Calculated properties

Within r2SCAN, SmCuSi (#194) is found to have a CIELAB lightness of 69, a CIE 1976 a* coordinate of 13, a b* value of 12 and a C* of 18.
Within r2SCAN, Sr2Pd12Si7 (#174) is found to have a CIELAB lightness of 78, a CIE 1976 a* coordinate of 3, a b* value of 6 and a C* of 6.